First-principles data

r2SCAN+rVV10 predicts that polar orthorhombic (Pca21) ZrO2 with Ba on 6.25% of the cation sites and compensating vacancies on 3.12% of the O sites ((111) film, +2% biaxial strain, Zr30Ba2O62 SQS cell, homogeneous polarization switching via Pbcm with O crossing the cation planes) (remark: not checked against measurements; the polar phase is strongly distorted) has an energy barrier for polarization reversal of 129.4 meV per formula unit, an energy offset of the reversed-polarization state from the starting state, without dopant migration of 7.5 meV per formula unit, a spontaneous polarisation along c, taken as half the switched charge of 72.2 μC/cm2 and an out-of-plane P_s of 40.5 μC/cm2.

DFT-LDA predicts that wurtzite-type GaN with strontium substituted on 25% and hafnium on 25% of the cation sites (unstressed, one Ga24Sr12Hf12N48 SQS, uniform polarity inversion across the flat-layer hexagonal state) (remark: not checked against measurements) has an energy barrier for polarization reversal of 176.1 meV per formula unit, an energy offset of the reversed-polarization state from the starting state, without dopant migration of -7.2 meV per formula unit and a spontaneous polarisation along c, taken as half the switched charge of 101.7 μC/cm2.